[DFT (r2SCAN)] Ba2BiMg4Sn3 in P-4m2, neutral bismuth on the barium site (BiBa), 30 atoms per supercell (remark: doubtful): density of states within about 0.4 eV of the Fermi level = 0.237 states/eV per atom
[rMS-RPBEl] Ba2CaMg3 in P4/mmm: density of states within about 0.4 eV of the Fermi level = 0.942 states/eV per atom
[DFT (LDA)] GeSbTe3 in R3m: energy of formation = -0.07 eV per atom
[HISS] FePdSb4 in P21/c: density of states within about 0.4 eV of the Fermi level = 0.254 states/eV per atom
[DFT (r2SCAN)] Al8In in I4/mmm, neutral indium on the aluminum site (InAl) (next to 10 Al and 2 In), 27 atoms per supercell (remark: doubtful): density of states within about 0.4 eV of the Fermi level = 0.417 states/eV per atom
[BEEF-vdW] Ag2Se4W, tantalum on the tungsten site (TaW) in a sheet, substituted fraction x = 1/4 (remark: doubtful): net spin moment of the cell = 0.500 μB, largest spin moment on one atom = 0.052 μB
[HISS] KLiO in Cmce, (001) surface plane, d_slab = 12.8 Å: computed band gap = 3.87 eV
[LAK] FeIO6Rb in P312: largest spin moment on one atom = 1.852 μB
[DFT (PBEsol)] Ag2HgLa4Sn in Pmmm, antimony on the tin site (SbSn), substituted fraction x = 1/4: density of states within about 0.4 eV of the Fermi level = 0.946 states/eV per atom
[DFT (r2SCAN)] Ba3KNb4O12 in P4/mmm, chlorine on the oxygen site (ClO) (site 3 of 3), substituted fraction x = 1/24: density of states within about 0.4 eV of the Fermi level = 0.251 states/eV per atom
[DFT (PBEsol)] Fe7Ni in I4/mmm, neutral missing nickel atom (VNi), 32-site supercell, μ_Fe at the Fe-rich limit: defect formation energy = 2.34 eV
[HISS] CaNiP2Pd in I-4m2, (100) surface plane, d_slab = 6.0 Å: density of states within about 0.2 eV of the Fermi level = 0.266 states/eV per atom
[optB88-vdW] Mo3TeSSe4 in Cm (remark: doubtful: it includes the strain energy of another functional's geometry): energy of formation = -0.62 eV per atom
[DFT (PBEsol)] NaYCoWO6 in P21, neutral Y vacancy, 40-atom cell: net spin moment of the cell = 7 μB, largest spin moment on one atom = 2.691 μB
[DFT (r2SCAN)] Co2PdPt in P4/nmm, (100) surface plane, d_slab = 8.0 Å: net moment = 1.20 μB per atom
[HSE06+D3] At2FLa in R3m, two-dimensional structure, 1-layer slab: ionization potential = 6.37 eV
[hybrid DFT (HSE06)] CrN2Ni in I-42d (remark: doubtful): net moment = 0.00 μB per atom
[hybrid DFT (HSE06)] Cs2K4Pd3PtRb2Te8 in P1: volume = 35.4 Å³ per atom
[HSEsol] Ag3Sr5 in Fmmm, neutral native silver interstitial (Ag_i), 32 atoms per supercell: density of states within about 0.4 eV of the Fermi level = 0.577 states/eV per atom
[DD-r2SCANH] Cu2In2S6Si in Cc, neutral missing copper atom (VCu) (site 2 of 2), 44 atoms per supercell (remark: doubtful: a hybrid seldom loses a moment, so this one has probably kept a false state from its start): computed gap between filled and empty levels = 0.000 eV, net spin moment of the cell = 0.000 μB, largest spin moment on one atom = 0.119 μB
[DFT (r2SCAN)] Zr2VN2 in C2/m, (001) surface, 11.0 Å film: density of states within about 0.2 eV of the Fermi level = 0.477 states/eV per atom, spin polarisation near the Fermi level = 34.19 %
[HISS] Br5Li3Tl2 in C2/m, (010) surface plane, d_slab = 4.2 Å (remark: doubtful: it includes the strain energy of another functional's geometry): surface energy = 0.14 J/m²
[HISS+SOC] Be2Te3Zn in Cc, (010) surface plane, d_slab = 12.2 Å: electron affinity = 3.07 eV
[hybrid DFT (HSE06)] SeZn in R3m, (11-20) surface plane, d_slab = 6.0 Å: surface energy = 0.37 J/m² [measured: SeZn (F-43m): surface energy = 0.6 J/m² ((110) face, fracture energy, fracture experiments)]
[DFT (r2SCAN)] InLa3Ru, (10-10)-oriented film, around 13 Å in thickness, indices relative to the ordered structure's axes: work function = 2.93 eV
[DFT (r2SCAN)] CrB-type SiZr: density of states within about 0.4 eV of the Fermi level = 0.319 states/eV per atom
[r2SCAN+D3(BJ)] I2S2Zr in C2/m: energy of formation = -1.31 eV per atom
[DFT (LDA)] AgCu7 in P2/m: density of states within about 0.4 eV of the Fermi level = 0.275 states/eV per atom
[PET-OMat-S (machine-learned potential)] As3La8NS3 in R-3m: bulk modulus = 63 GPa
[DSH] ordered Cd0.25Zn0.75O in P21, neutral missing cadmium atom (VCd), 32 atoms per supercell: computed gap between filled and empty levels = 1.714 eV, net spin moment of the cell = 2 μB, largest spin moment on one atom = 0.768 μB
[DFT (PBEsol)] Ni3Sn2Sb2 in Cm, (010) surface, 10.1 Å film: work function = 4.60 eV
[DFT (PBEsol)] AlMn2W in Fm-3m: net moment = 0.24 μB per atom